{"compound": "RbPb2BiSe4", "space_group": "R3m, rhombohedral", "method": "HSE06 with spin-orbit coupling", "excess of the least direct gap over the band gap by HSE06 with spin-orbit coupling [eV]": 0.08, "narrowing of HSE06's band gap by spin-orbit coupling [eV]": 0.48}